Computed values

PBE+D3(BJ) run on Zn2PCl, sheet finished: electron affinity (EA) = 4.0 eV
DFT (PBEsol) run on ZrTiSeS₃O₂, two-dimensional crystal (remark: doubtful) finished: electron affinity (EA) = 4.6 eV
PBEsol+D3 run on cadmium iodide (CdI₂), two-dimensional crystal, -3% biaxial strain in its plane finished: electron affinity (EA) = 3.5 eV
revPBE run on germanium dibromide (GeBr₂), two-dimensional crystal finished: electron affinity (EA) = 4.2 eV
WC run on TiSSe, two-dimensional crystal, on the lattice of SnSSe finished: electron affinity (EA) = 5.7 eV
MS2 run on CaH2O2, sheet, on the lattice of CdH2O2 finished: electron affinity (EA) = 0.9 eV
DFT (PBEsol) run on cadmium chloride (CdCl₂), two-dimensional crystal, +1% biaxial strain in its plane finished: electron affinity (EA) = 4.0 eV
DFT (PBEsol) run on CdGeI6, sheet, -0.8% biaxial strain in its plane finished: electron affinity (EA) = 5.7 eV
DFT (LDA) run on GeS, sheet, +2.4% biaxial strain in its plane finished: electron affinity (EA) = 3.8 eV
DFT (r2SCAN) run on WMoS2Te2, sheet, +4.8% biaxial strain in its plane finished: electron affinity (EA) = 4.6 eV
revPBE run on MoSeTe, sheet, +0.75% uniaxial strain in its plane, at right angles to a shortest lattice vector (remark: doubtful) finished: electron affinity (EA) = 4.2 eV
DFT (r2SCAN) run on MnMgSSe, two-dimensional crystal (remark: not the ground state; doubtful) finished: electron affinity (EA) = 4.1 eV